Simulation summary

| Compound | Space group | System | Functional | Remark | Result |
|---|---|---|---|---|---|
| MgZrN2 | I41/amd | - | PET-MAD-S 1.6 (machine-learned potential) | - | elastic stiffness c44 155.4 GPa; Poisson's ratio (Voigt–Reuss–Hill average) 0.196; vL (polycrystal) 8.496 km/s; polycrystalline transverse sound velocity 5.223 km/s; θD from elastic constants 761.7 K |
| y-yttrium disilicate | - | - | PBEsol | - | effective mass of electrons 0.47 m₀ |
| CoPbRh2 | I4/mmm | +3% shear strain between [001] and [100] | r²SCAN | - | mean density of states in a window of roughly ±0.2 eV centred on EF 0.366 states/eV per atom; mean Fermi velocity ⟨vF⟩ 5.911 10⁵ m/s; spin polarization near the Fermi level -10.77 %; maximum site-projected spin moment 2.113 Bohr magnetons; E_strained − E_unstrained 3.443 meV per atom; shear stress τ 2.392 GPa |
| CoFe4Ga5 | P4/mmm | - | PBEsol+DMFT | - | maximum dynamically screened moment of a d shell in the paramagnetic state 0.752 Bohr magnetons; maximum equal-time d-shell moment 1.835 Bohr magnetons; QP mass enhancement 1.848 |
| AsIrTe | Pmn21 | - | RPA@r2SCAN | - | heat of formation -0.5 eV per atom |
| CrIr9V2 | P4/mmm | - | PBEsol | - | bulk modulus B 351 GPa |
| Al4CoNi3 | Pmmm | -1% biaxial strain in the (100) plane | r²SCAN | - | volume 12 A^3/atom |
| Ge5P6SnSr3 | Cm | - | PET-OMat-S (machine-learned potential) | - | isotropic shear modulus μ (Hill approximation) 30.77 GPa; Young's modulus (Voigt–Reuss–Hill average) 74.74 GPa; Poisson's ratio (Voigt–Reuss–Hill average) 0.214; vL (polycrystal) 4.396 km/s; polycrystalline transverse sound velocity 2.650 km/s; θD from elastic constants 304.5 K |
| RbTaP2O8 | C2/m | - | PBEsol | - | volume 16 A^3/atom |
| BaSn2 | P6/mmm | - | PBEsol | doubtful | mean Fermi velocity ⟨vF⟩ 5.877 10⁵ m/s |
| Cd5MgSeTe5 | P3m1 | on the lattice of MgZn5SeTe5 | r²SCAN | - | mean distance to the closest neighbouring atom 2.630 Å; Cd-site bond length averaged over the 4 nearest neighbours 2.665 Å |
| BaClS | C2/m | - | LDA | without LO-TO splitting | highest-frequency Γ mode without LO–TO splitting 456 1/cm |
| Bi2S2Se | R3m | - | PET-OMAD-S+D3(BJ) (machine-learned potential) | - | minimum optical phonon frequency ω_min at the Γ point (imaginary modes negative) 44.62 1/cm |
| ordered KTe0.75Se0.25 | Pm | - | LDA | doubtful: it includes the strain energy of another functional's geometry | heat of formation -0.8 eV per atom |
| Cl6KNaPu | Cm | +2% biaxial strain in the (001) plane | PBEsol | - | magnetic moment per atom 0.4 μB/atom |
| Ir8Ge | I4/mmm | +1% biaxial strain in the (110) plane | PBEsol | - | volume 14 A^3/atom |
| HgS6Se2Zn7 | P3m1 | - | r2SCAN-L | - | volume 21 A^3/atom |
| Fe2PtAl3 | P4/mmm | +2% uniaxial strain along [100], other dimensions held | PET-OMat-S (machine-learned potential) | - | E_strained − E_unstrained 3.583 meV per atom; uniaxial tensile stress (negative in compression) 4.409 GPa |
| CuRhTi4 | Cmmm | - | PET-MAD-S 1.6 (machine-learned potential) | - | bulk modulus B 134 GPa |
| AlBr6Sc | Fm-3m | - | LDA | doubtful | hole effective mass mh* harmonically averaged over directions 1.019 m₀ |
| Na2O4SbTl | I-42m | - | DSH | - | theoretical minimum direct energy gap 5.039 eV |
| Ir3Ge4 | R-3m | - | PBEsol | - | volume 17 A^3/atom |
| Mg2Be3Se4Te | Imm2 | - | MACE-MPA-0 (machine-learned potential) | - | volume 22 A^3/atom |
| C34H24Se2 | C2/c | - | MACE-MPA-0+D3(BJ) (machine-learned potential) | doubtful: it relaxed to a cell whose proportions differ from the given one's by over 8% | heat of formation 0.0 eV per atom |
| Bi4Hf5 | I4/m | +1.6% biaxial strain in the (001) plane, other dimensions held | r²SCAN | - | mean distance to the closest neighbouring atom 3.017 Å; minimum first-shell distance around Hf 2.999 Å; longest Hf–X distance (X = first-shell neighbor) 3.851 Å |
| C6H12N2Te4 | P-1 | - | r2SCAN+D3(BJ) | - | volume 13 A^3/atom |
| MgGa2SiN4 | Pmm2 | - | PET-OMAD-S (machine-learned potential) | - | bulk modulus B 170 GPa |
| InHSe | P-1 | - | HSEsol | - | theoretical band gap 2.1 eV |
| SbPTe | P4/nmm | - | HSE06+D3(BJ) | - | theoretical band gap 0.0 eV |
| Nb2Ru7Co3 | Pm | - | PBEsol | - | Nb-site bond length averaged over the 12 nearest neighbours 2.679 Å |
| Ba3Ge2O6Sr | P-3m1 | +1% biaxial strain in the (10-10) plane | PBEsol | doubtful | effective mass of electrons 0.73 m₀ |
| C2N2S2Se | Pnma | - | LDA | - | hole effective mass mh* harmonically averaged over directions 2.351 m₀ |